Crystal & Symmetry & Method & Result & lab value \\
\hline
ZnGa$_2$SiAs$_4$ & I$\bar{4}$2m & r²SCANh & optical permittivity ε$_{opt}$ 10.47; frequency of the lowest Γ-point optical mode 84 cm⁻¹; wavenumber of the highest vibrational mode at the Brillouin zone center with TO–LO splitting 401 cm⁻¹ & - \\
Ti$_2$PoO$_6$ & Pnma & r²SCANh & optical permittivity ε$_{opt}$ 6.31; frequency of the lowest Γ-point optical mode -11 cm⁻¹; wavenumber of the highest vibrational mode at the Brillouin zone center with TO–LO splitting 869 cm⁻¹ & - \\
Li$_4$Al$_2$Ti$_5$Nb$_4$O$_{25}$ & P1 & DFT-r2SCAN & optical permittivity ε$_{opt}$ 4.69; frequency of the lowest-lying optical mode 59 cm⁻¹; wavenumber of the highest vibrational mode at the Brillouin zone center with TO–LO splitting 1027 cm⁻¹; highest principal index of refraction 2.21; maximum principal-axis Born charge Z* for Nb 10.09 e & - \\
ScNb$_3$O$_6$ & P6$_3$22 & DFT-HSE06 & optical permittivity ε$_{opt}$ 8.74; frequency of the lowest Γ-point optical mode 85 cm⁻¹; wavenumber of the highest vibrational mode at the Brillouin zone center with TO–LO splitting 742 cm⁻¹ & - \\
Y$_2$Bi$_2$O$_7$ & P2$_1$ & DFT-r2SCAN & optical permittivity ε$_{opt}$ 5.10; frequency of the lowest Γ-point optical mode 46 cm⁻¹; wavenumber of the highest vibrational mode at the Brillouin zone center with TO–LO splitting 686 cm⁻¹; mean infrared-active phonon frequency 113 cm⁻¹ & - \\
NaNbO$_2$ & P6$_3$/mmc & DFT-HSE06 & optical permittivity ε$_{opt}$ 7.59; frequency of the lowest Γ-point optical mode 76 cm⁻¹; wavenumber of the highest vibrational mode at the Brillouin zone center with TO–LO splitting 721 cm⁻¹ & - \\
La$_2$Po$_5$O$_{13}$ & I$\bar{4}$m2 & DFT-HSE06 & optical permittivity ε$_{opt}$ 5.93; frequency of the lowest Γ-point optical mode -149 cm⁻¹; wavenumber of the highest vibrational mode at the Brillouin zone center with TO–LO splitting 574 cm⁻¹ & - \\
AcAs & Fm-3m & HSEsol & optical permittivity ε$_{opt}$ 14.02; frequency of the lowest Γ-point optical mode 102 cm⁻¹; wavenumber of the highest vibrational mode at the Brillouin zone center with TO–LO splitting 177 cm⁻¹ & - \\
gamma-WO$_3$ & - & DFT-r2SCAN & optical permittivity ε$_{opt}$ 5.32; frequency of the lowest Γ-point optical mode 36 cm⁻¹; wavenumber of the highest vibrational mode at the Brillouin zone center with TO–LO splitting 1075 cm⁻¹; mean infrared-active phonon frequency 100 cm⁻¹ & electronic permittivity 5 (300 K) \\
KAs8O12(AsF6) & Pmmm & DFT-HSE06 & optical permittivity ε$_{opt}$ 2.42; frequency of the lowest Γ-point optical mode -31 cm⁻¹; wavenumber of the highest vibrational mode at the Brillouin zone center with TO–LO splitting 847 cm⁻¹ & - \\
FeTaO$_4$ & I4$_1$md & HSE06, on the structure from r²SCAN+U & optical permittivity ε$_{opt}$ 5.23 & - \\
Li2Sr2Ca2Ge2Te4Se3 & Cm & DFT-r2SCAN & optical permittivity ε$_{opt}$ 9.01 & - \\
Nd$_3$AlS$_6$ & Cmc2$_1$ & HSEsol & optical permittivity ε$_{opt}$ 5.63; frequency of the lowest Γ-point optical mode 69 cm⁻¹; wavenumber of the highest vibrational mode at the Brillouin zone center with TO–LO splitting 479 cm⁻¹ & - \\
Sr$_2$Hf$_7$O$_{16}$ & R$\bar{3}$ & DFT-r2SCAN & optical permittivity ε$_{opt}$ 4.23; frequency of the lowest Γ-point optical mode 97 cm⁻¹; wavenumber of the highest vibrational mode at the Brillouin zone center with TO–LO splitting 788 cm⁻¹; mean infrared-active phonon frequency 257 cm⁻¹ & - \\
La$_2$Ti$_3$O$_9$ & P2$_1$/m & r²SCANh & optical permittivity ε$_{opt}$ 5.29; frequency of the lowest Γ-point optical mode -169 cm⁻¹; wavenumber of the highest vibrational mode at the Brillouin zone center with TO–LO splitting 825 cm⁻¹ & - \\
ZrNbO$_3$N & Pca2$_1$ & DFT-HSE06 & optical permittivity ε$_{opt}$ 6.47; frequency of the lowest Γ-point optical mode 89 cm⁻¹; wavenumber of the highest vibrational mode at the Brillouin zone center with TO–LO splitting 853 cm⁻¹ & - \\
LaAgO$_2$ & R$\bar{3}$m & r²SCANh & optical permittivity ε$_{opt}$ 4.23; frequency of the lowest Γ-point optical mode 85 cm⁻¹; wavenumber of the highest vibrational mode at the Brillouin zone center with TO–LO splitting 622 cm⁻¹ & - \\
V$_2$Mo$_3$O$_{14}$ & Pmn2$_1$ & r²SCAN+U & optical permittivity ε$_{opt}$ 5.32; frequency of the lowest-lying optical mode 34 cm⁻¹; wavenumber of the highest vibrational mode at the Brillouin zone center with TO–LO splitting 1063 cm⁻¹; highest principal index of refraction 2.55; maximum principal-axis Born charge Z* for Mo 10.58 e & - \\
LaScO$_3$ & Imma & DFT-r2SCAN & optical permittivity ε$_{opt}$ 4.67; frequency of the lowest Γ-point optical mode 79 cm⁻¹; wavenumber of the highest vibrational mode at the Brillouin zone center with TO–LO splitting 694 cm⁻¹; mean infrared-active phonon frequency 107 cm⁻¹ & - \\
10H-SiC & P3m1 & DFT-r2SCAN & optical permittivity ε$_{opt}$ 6.61; frequency of the lowest Γ-point optical mode 94 cm⁻¹; wavenumber of the highest vibrational mode at the Brillouin zone center with TO–LO splitting 978 cm⁻¹; mean infrared-active phonon frequency 796 cm⁻¹ & SiC (phase not stated): electronic permittivity 6.7 (table mostly at 300 K) \\
LuBiS$_3$ & Pnma & r²SCANh & optical permittivity ε$_{opt}$ 7.60; frequency of the lowest Γ-point optical mode 33 cm⁻¹; wavenumber of the highest vibrational mode at the Brillouin zone center with TO–LO splitting 343 cm⁻¹ & - \\
MgAl$_2$GeN$_4$ & Pmn2$_1$ & DFT-r2SCAN & optical permittivity ε$_{opt}$ 4.41; frequency of the lowest Γ-point optical mode 180 cm⁻¹; wavenumber of the highest vibrational mode at the Brillouin zone center with TO–LO splitting 878 cm⁻¹ & - \\
MoO$_3$ & P6$_3$ & HSEsol & optical permittivity ε$_{opt}$ 5.18; frequency of the lowest Γ-point optical mode 159 cm⁻¹; wavenumber of the highest vibrational mode at the Brillouin zone center with TO–LO splitting 1039 cm⁻¹ & MoO3 (Pnma): electronic permittivity 5.31 \\
InTaO$_3$ & R3m & r²SCANh & optical permittivity ε$_{opt}$ 6.65; frequency of the lowest Γ-point optical mode 84 cm⁻¹; wavenumber of the highest vibrational mode at the Brillouin zone center with TO–LO splitting 680 cm⁻¹ & - \\
La$_{17}$Sc$_{15}$O$_{48}$ & P$\bar{1}$ & DFT-r2SCAN & optical permittivity ε$_{opt}$ 4.61; frequency of the lowest Γ-point optical mode 48 cm⁻¹; wavenumber of the highest vibrational mode at the Brillouin zone center with TO–LO splitting 670 cm⁻¹; mean infrared-active phonon frequency 132 cm⁻¹ & - \\
ordered Sn$_{0.75}$Ge$_{0.25}$S & R3 & r²SCANh & optical permittivity ε$_{opt}$ 8.13; frequency of the lowest Γ-point optical mode 61 cm⁻¹; wavenumber of the highest vibrational mode at the Brillouin zone center with TO–LO splitting 316 cm⁻¹ & - \\
ZnSiO$_3$ & R3c & DFT-r2SCAN & optical permittivity ε$_{opt}$ 3.72; frequency of the lowest Γ-point optical mode 105 cm⁻¹; wavenumber of the highest vibrational mode at the Brillouin zone center with TO–LO splitting 883 cm⁻¹; mean infrared-active phonon frequency 137 cm⁻¹ & - \\
Sc$_2$B$_4$O$_9$ & C2 & DFT-r2SCAN & optical permittivity ε$_{opt}$ 2.99; frequency of the lowest Γ-point optical mode -73 cm⁻¹; wavenumber of the highest vibrational mode at the Brillouin zone center with TO–LO splitting 1541 cm⁻¹ & - \\
zinc-blende GaAs & - & HSE06+D3 & optical permittivity ε$_{opt}$ 10.50; frequency of the lowest Γ-point optical mode 280 cm⁻¹; wavenumber of the highest vibrational mode at the Brillouin zone center with TO–LO splitting 303 cm⁻¹ & electronic permittivity 10.9 (cubic) \\
VO$_2$F & Cmm2 & r²SCAN+U & optical permittivity ε$_{opt}$ 4.08; frequency of the lowest-lying optical mode 57 cm⁻¹; wavenumber of the highest vibrational mode at the Brillouin zone center with TO–LO splitting 1117 cm⁻¹; highest principal index of refraction 2.52; maximum principal-axis Born charge Z* for V 9.20 e & - \\
BiAsO3 & P21/c & DFT-r2SCAN & optical permittivity ε$_{opt}$ 5.05 & - \\
NaZnAlS$_3$ & Pmn2$_1$ & DFT-r2SCAN & optical permittivity ε$_{opt}$ 4.30; frequency of the lowest Γ-point optical mode 49 cm⁻¹; wavenumber of the highest vibrational mode at the Brillouin zone center with TO–LO splitting 523 cm⁻¹ & - \\